Ir in Im-3m
functional: PBEsol
net magnetic moment μ: 0.4 μ_B/atom

Sr3CrTaO7 in I4mm
functional: PBE+U
net magnetic moment μ: 0.0 μ_B/atom